Computed values

quartz (silicon dioxide) in P3₂21, point defect Siᵢ, charge +3, spin 1/2, about C1 symmetry, nucleus: O with 3 Si at 1.71 to 1.77 Å, 1.77 Å from the atom with the most spin; DFT-HSE06 (remark: this charge is never the stable one); isotropic ¹⁷O hyperfine constant A_iso -77.0 MHz; oxygen-17 anisotropic hyperfine constant b, defined by A∥ = a + 2b -10.3 MHz; quadrupolar coupling constant χ of oxygen-17 5.91 MHz; EFG asymmetry parameter η 0.08; Voronoi spin population of the atom 0.067 electrons; s contribution to the site's PAW-sphere spin magnetisation 0.008 electrons
F occupying the oxygen site in a-In₂O₃, O site originally coordinated by four In atoms at 2.05, 2.11, 2.20 and 2.23 Å; HISS (remark: a learned potential made the glass; not checked against measurements; one site in one model; the ion has left its site, so it's more like an interstitial near a neutral vacancy); (-1/+1) CTL below the CBM -0.90 eV
O-site F dopant in amorphous InGaZnO (In/Ga/Zn = 2/1/3), O site originally coordinated by Ga (1.87 Å) and three Zn (1.97, 2.02 and 2.20 Å); DFT-r2SCAN (remark: a learned potential made the glass; not checked against measurements; one site in one model); reaction energy ΔE for V_O (charge 0) + ½F₂ → filled site (charge +1) with E_F at the conduction band minimum (negative if favourable) -5.32 eV; reaction energy ΔE for V_O (charge +2) + ½F₂ → filled site (charge +1) with E_F at the conduction band minimum (negative if favourable) -4.19 eV
NiSi in Pnma, Al migration by the vacancy mechanism, on Si's site, paired with a vacancy of Si, axes b < a < c, rich limits set by the pure elements or spontaneous vacancies, ignoring other compounds; DFT-r2SCAN (remark: this method missed its lab check; an upper bound; diffusion in real samples may be far faster); E_a for diffusion, equilibrium c_v, Ni-rich 2.19 eV; E_a for diffusion, equilibrium c_v, Si-rich 3.14 eV
In-Ga-Zn oxide (amorphous, 5:1:3 metal atomic ratio), O atom (bonded to 4 In; 2.96 Å from the defect) at an O vacancy (charge 0; the missing O was bonded to 3 In and 1 Zn; nearest metals In at 1.7 Å, In at 1.9 Å, Zn at 2.2 Å, In at 2.7 Å and In at 3.5 Å); DFT-r2SCAN (remark: such values missed their lab check; a learned potential made the glass); C_Q(¹⁷O) 2.58 MHz; EFG asymmetry parameter η 0.75
H₂ at the OH-terminated 4H-SiC(0001) surface, one OH per topmost Si, undissociated, 1.02 molecules/nm²; r2SCAN+rVV10 (remark: not checked against measurements; an idealized termination); adsorbate binding energy E_b (more negative = stronger binding) -0.05 eV
InGaZnO₄ in a low-density amorphous state at 4.75 g/cm³, O atom (neighbours Ga at 1.83 Å (which has 4 O), In at 2.08 Å (5 O), Zn at 2.29 Å (5 O); 3.76 Å from the defect) at an O vacancy holding one H (charge -1; as H on metal; the missing O was bonded to 3 In; nearest metals In at 2.0 Å, In at 2.6 Å, In at 2.9 Å, Zn at 3.1 Å and In at 3.6 Å); r2SCAN ΔSCF (remark: not checked against measurements; a learned potential made the glass; metals trap two of the electrons, and in HSE06 such forms are almost never as stable as charge +1; without the cell's charged background, about 0.2 eV higher per unit of positive charge); XPS chemical shift ΔE_b of the O 1s level relative to its mean in the defect-free film -0.83 eV
cubic CoSi (cobalt monosilicide) in P2₁3, point defect Re_Si; LAK + defect scattering theory (remark: not checked against measurements; only the initial slope, as a whole at.% may add far less; may not be converged with the cell's size); dρ_0/dc (c → 0) 645 μΩ cm per at.%
gas-phase dissociation SiCl2(NMe2)2 → SiCl(NMe2)2 + Cl; ωB97M-V//ωB97X-D3(BJ) (remark: not checked against measurements); 0 K bond dissociation energy 5.03 eV
polar o-HfO₂ with 6.25% of the cations replaced by Si, (111) layer under equibiaxial strain of -1%, one Hf₃₀Si₂O₆₄ special quasi-random cell, domain-wall-free switching through Pbcm with oxygen displaced across the cation layers; DFT-r2SCAN (remark: not checked against measurements); activation barrier for ferroelectric switching 199.9 meV per formula unit; ΔE between final and initial polarization states, E_final − E_initial, with dopants kept on their original sites -4.7 meV per formula unit; P_s along c (ΔP/2) 84.2 μC/cm2
bare Ru(0001) surface, (cyclopentadienyl)tris(dimethylamido)hafnium adsorbed on a full inhibitor layer of 2,2,6,6-tetramethyl-3,5-heptanedione (enol) (bound by Hthd → C11H19O2* + ½ H2; 1.9 per nm²), less one molecule per cell,, 1.57 nm² surface unit cell; r2SCAN+rVV10; shortest carbon–ruthenium distance, from the molecule to the surface 2.19 Å; Δz of the precursor's Hf from the undisturbed layer's top heavy atom, positive above it -0.5 Å; q_Bader of the adsorbed molecule -0.31 e
gaseous ZnCl2(C2H4), name: dichloro(ethylene)zinc; ωB97M-V//ωB97X-D3(BJ); negative-ion energy change on relaxing from the neutral's geometry -1.02 eV
reaction RuCp2(g) + AlH3(N(CH3)3)(g) → RuAl(s) + 2 CpH(g) + N(CH3)3(g) + 1/2 H2(g); ωB97M(2) with measured sublimation enthalpies and rev-vdW-DF2's formation energy of the solid (remark: the same calculation in ωB97M-V missed its lab check); enthalpy change of the reaction at 298 K -0.21 eV
the gas-phase ligand exchange SiCl4 + SiH2Cl2 → SiHCl3 + SiHCl3; r2SCAN-D4//ωB97X-D3(BJ) (remark: not checked against measurements); reaction enthalpy ΔH_r (298 K) -7.3 kJ/mol
diamond cubic Si in Fd-3m, B on Si's site next to interstitial Si, charge 0, spin 1/2, about Cs symmetry, nucleus: B with 4 Si at 1.98 to 2.14 Å, part of the defect and with the most spin; DD-PBE0 on HSE06 geometries (remark: this charge is never the stable one); isotropic ¹¹B hyperfine coupling constant 29.6 MHz; ¹¹B anisotropic hyperfine constant b (A∥ = a + 2b) 19.2 MHz; e²qQ/h for ¹¹B -1.23 MHz; Voronoi spin population of the atom 0.321 electrons
dissociative electron attachment to gas-phase GaHBr₂ yielding GaBr₂⁻ + H; r2SCAN-D4//ωB97X-D3(BJ) (remark: not checked against measurements); thermochemical threshold at 0 K 0.07 eV